Computed values

defect complex of an oxygen vacancy and an added selenium atom near the a-SiO2/a-InGaZnO4 heterointerface (model 2), 0.5 Å deep in a-InGaZnO4, measured from interface 1 by r²SCAN (remark: one site in one model; a metastable level in HSE06; the glass itself may hold the carrier; the defect moves or rebonds away from this site; includes a wider rearrangement of the stack; the same calculation in HSE06 missed its lab check) -> +2/+1 trap level above the valence band edge of amorphous InGaZnO4 1.10 eV
O vacancy next to 2 substitutional N on 2 neighboring O sites, near the interface of amorphous Al2O3 on amorphous InGaZnO4, 0.2 Å deep in a-InGaZnO4, measured from interface 1 by HSE (remark: one site in one model; one charge is only metastable; involves a charge at which two N have bonded as N2 or its anion; the defect moves or rebonds away from this site; includes a wider rearrangement of the stack; an unsure charge correction; this method missed its lab check) -> +3/+2 trap level above the valence band edge of amorphous InGaZnO4 3.01 eV, +3/0 trap level above the valence band edge of amorphous InGaZnO4 2.69 eV, +2/+1 trap level above the valence band edge of amorphous InGaZnO4 3.22 eV
interstitial O near the interface of amorphous HfO2 on amorphous InGaZnO4, 0.8 Å into the amorphous HfO2 from interface 2, bonded to 1 Hf + 1 In + 1 O at charge 0, bonded to 3 Hf + 1 In at charge -2 by HISS (remark: one site in one model; not converged with the cell's size; the same calculation in HSE06 missed its lab check) -> 0/-2 trap level above the valence band edge of amorphous InGaZnO4 2.74 eV